Calculated properties

the study of doping limits (r2SCAN+rVV10, against HSE06's band edges) gives Al2 As3 In1 (Cc) a p-type doping limit above the VBM of -0.35 eV and an n-type pinning energy below the CBM of -0.13 eV.